DFT results

Compound & Symmetry & System & Method & Remark & Substitution energy [eV] \\
\hline
In2Al2N3P & Cm & S substitutional on N (next to 2 Al), 1 in 12 & MACE-MPA-0 (machine-learned potential) & - & 0.39 \\
IrO2 & P42/mnm & Si substituting for Ir, 1 in 8 & DFT-PBEsol & - & -4.83 \\
PbTiO3 & Pmm2 & P substitutional on O (site 1 of 3), under +0.75% of biaxial strain in the (100) plane, 1 in 18 & DFT-PBEsol & - & 6.34 \\
WSiC2 & P63mc & Nb substitutional on W, 1 in 8 & DFT-PBE & - & -0.74 \\
CuInS2 & P63/mmc & Ge substitutional on In, 1 in 8 & PET-OMat-S (machine-learned potential) & - & 1.29 \\
MoAl5 & P-1 & Ge substituting for Al (next to 9 Al and 3 Mo), 1 in 30 & r²SCAN+D3(BJ)-ATM & doubtful: it includes the strain energy of another functional's geometry & 0.98 \\
ZrSnSSe3 & Cm & Hf substitutional on Zr (site 2 of 2), 1 in 6 & DFT-PBE & doubtful: it includes the strain energy of another functional's geometry & 0.04 \\
NbCo3 & P63/mmc & W substituting for Nb, 1 in 6 & DFT (LDA) & doubtful: it includes the strain energy of another functional's geometry & 0.19 \\